Mo2SeS3 [P3m1] / r2SCAN+D4 / formation energy: -0.93 eV per atom